r2SCAN meta-GGA predicts that Na_i migration in TiO2 (anatase, q=+1) (remark: this method missed its lab check) has a 3D migration barrier of 0.51 eV.
HSE06 hybrid DFT gives vacancy-mediated Cl diffusion on the Se sublattice in ZnSe (q=+3) (remark: The guest and the vacancy have formal charges of one sign, so they may repel, and be kept together only by the definition; this method missed its lab check) a 3D migration barrier of 1.43 eV.
HSE06 hybrid DFT predicts that La_i migration in HfSiO4 (zircon-type, q=+3) (remark: this method missed its lab check) has a ΔE_m ([0 0 1] direction) of 1.93 eV.
r2SCAN meta-GGA predicts that Ni migration by the vacancy mechanism in CaF2 (Fm-3m) (fluorite-type, on Ca's site, paired with a vacancy of Ca, charge -2, unpaired electrons: 2) has a 3D migration barrier of 1.54 eV and a maximum E_saddle among steps that move the dopant of 1.47 eV.
r2SCAN meta-GGA predicts that Ru_i migration in YOF (R-3m, No. 166) (rhombohedral, q=+1, unpaired electrons: 1) (remark: The lowest form's or the saddle's largest moves, in the smaller cell and then in HSE06, add up to over 0.8 Å, so HSE06's value is less sure) has a migration barrier in the (0 0 1) plane of 3.29 eV and an upper-bound migration barrier for 3D percolation of 4.00 eV.
RPA+ on HSE06's orbitals predicts that Ti_i migration in Ga2O3 (β-phase, q=+4) (remark: this method missed its lab check) has a ΔE_m ([0 0 1] direction) of 0.89 eV.
CCSD(T) embedded in RPA+ predicts that Fe_i migration in Si (q=+1, unpaired electrons: 3) (remark: The lowest form's or the saddle's largest moves, in the smaller cell and then in HSE06, add up to over 0.8 Å, so HSE06's value is less sure) has a 3D migration barrier of 0.66 eV.
HSE06 hybrid DFT gives P_i migration in AlAs (q=-1) a 3D migration barrier of 1.04 eV.
r2SCAN meta-GGA predicts that Zn_i migration in ZrO2 (P21/c, No. 14) (monoclinic, q=+2) has a migration barrier in the (1 0 0) plane of 2.11 eV and an upper-bound migration barrier for 3D percolation of 2.24 eV.
HSE06 hybrid DFT predicts that Ga_i migration in SiO2 (P3221, No. 154) (α-quartz, q=+1) has a barrier to migration in the [0 0 1] direction of 0.12 eV.
CCSD(T) embedded in RPA+ predicts that Ti_i migration in BAs (zinc-blende, q=+1, unpaired electrons: 3) (remark: If the spin changes on the way, to 1 unpaired electrons, the barrier in r2SCAN could be as low as 2.75 eV; If the spin changes on the way, to 1 unpaired electrons, the barrier in HSE06 could be as low as 2.76 eV; The region's orbitals weren't clearly set apart from the rest in both structures, so the two regions may not be alike; The program warned of embedding_orbital_count_uncertain; this method missed its lab check) has a 3D migration barrier of 3.35 eV.
r²SCAN+rVV10 on a learned potential's paths predicts that migration of the Ba vacancy in Ba5P4 (Cmce, No. 64) (ion charge: 2, path: the easiest) has a migration barrier of 0.82 eV.
r²SCAN on a learned potential's paths gives O migration by the vacancy mechanism in Ba3Sc2O5S (P4/mmm) (charge: -2, path: the easiest) a migration barrier of 0.68 eV.
RPA+ on HSE06's orbitals gives Mg migration by the vacancy mechanism in La2O3 (hexagonal, on La's site, paired with a vacancy of La, charge -4) (remark: The guest and the vacancy have formal charges of one sign, so they may repel, and be kept together only by the definition; In earlier runs, with structures that HSE06 relaxed itself, its barrier was 1.38 eV, so r2SCAN's may not suit this or the later methods; this method missed its lab check) a migration barrier in the (0 0 1) plane of 1.53 eV.
r²SCAN on a learned potential's paths predicts that Ba_i migration in ordered BaHf0.25Ti0.75O3 (I4mm, No. 107) (ion charge: 2, path: the easiest) has a migration barrier of 0.11 eV.
RPA+ on HSE06's orbitals predicts that Sn_i migration in Si3N4 (β-phase, q=0) (remark: this method missed its lab check) has a ΔE_m ([0 0 1] direction) of 0.10 eV.
RPA+ on HSE06's orbitals gives Hf_i migration in Al2O3 (corundum, q=+4) (remark: 1 of the search's elastic bands or relaxations gave no result, which could hide a lower path; r2SCAN's value in the smaller cell, where this and the later corrections are taken, differs from the larger cell's by 0.27 eV; this method missed its lab check) a 3D migration barrier of 4.44 eV.
r2SCAN meta-GGA gives Pt_i migration in BN (F-43m, No. 216) (zinc-blende, q=0) a 3D migration barrier of 4.33 eV.
HSE06 on a learned potential's paths gives Sc_i migration in ScSb3Te6 (R-3m, No. 166) (ion charge: 3, path: the easiest) a migration barrier of 0.99 eV.
r2SCAN meta-GGA gives Cr_i migration in Si2N2O (Cmc21, No. 36) (orthorhombic, q=+1, unpaired electrons: 5) a barrier to migration in the [0 0 1] direction of 0.32 eV.
RPA+ on r²SCAN's orbitals predicts that Fe migration by the interstitial mechanism in HfO2 (polar orthorhombic, charge 0, unpaired electrons: 2) (remark: this method missed its lab check) has a ΔE_m ([0 0 1] direction) of 1.53 eV.
r2SCAN meta-GGA gives La_i migration in BeO (P63mc, No. 186) (wurtzite, q=+3) a 3D migration barrier of 2.94 eV.
RPA+ on r²SCAN's orbitals gives migration of the Mg vacancy in MgO (q=-2) (remark: not checked against measurements) a barrier height for a single migration step of 2.97 Å (shortest jump length) of 2.07 eV.
r²SCAN+rVV10 on a learned potential's paths gives migration of the Te vacancy in rhombohedral Bi2Te3 (R-3m, No. 166) (ion charge: -2, path: the easiest) a migration barrier of 1.14 eV.
HSE06 hybrid DFT predicts that In_i migration in GaP (q=+1) has a 3D migration barrier of 1.20 eV.
r2SCAN meta-GGA predicts that Co migration by the interstitial mechanism in ZnTe (F-43m) (zinc-blende, charge +1, unpaired electrons: 2) (remark: The search reached its limit of time before it had tried every likely hop, so a lower path is likelier than usual) has a 3D migration barrier of 0.35 eV.
r2SCAN meta-GGA predicts that W_i migration in LaAlO3 (rhombohedral, q=+2, unpaired electrons: 2) (remark: If the spin changes on the way, to 0 unpaired electrons, the barrier in r2SCAN could be as low as 1.05 eV, or lower if opposite spins part; If the spin changes on the way, to 0 unpaired electrons, the barrier in HSE06 could be as low as 1.02 eV, or lower if opposite spins part; this method missed its lab check) has a ΔE_m ([1 2 -1] direction) of 1.50 eV.
HSE06 on a learned potential's paths gives La migration by the vacancy mechanism in LaCrOS2 (Pnma) (charge: 3, path: the easiest) a migration barrier of 1.24 eV.
RPA+ on r²SCAN's orbitals gives Mn_i migration in Ge (q=+2, unpaired electrons: 5) a 3D migration barrier of 0.56 eV.
r2SCAN meta-GGA gives vacancy-mediated Re diffusion on the Ni sublattice in Ni a 3D migration barrier of 1.75 eV, a maximum E_saddle among steps that move the dopant of 1.75 eV, a diffusivity activation energy E_A of 3.16 eV, a formation energy ΔE_f per vacancy of 1.52 eV and a dopant–vacancy binding energy (positive for a bound pair) of 0.11 eV.
CCSD(T) embedded in RPA+ predicts that vacancy-mediated Y diffusion on the Ga sublattice in GaN (q=-3) (remark: this method missed its lab check) has a migration barrier in the (0 0 1) plane of 2.62 eV.
RPA+ on HSE06's orbitals predicts that Zn_i migration in MoS2 (bulk 2H, q=0) (remark: The program warned of gap_may_close; this method missed its lab check) has a migration barrier in the (0 0 1) plane of 0.93 eV.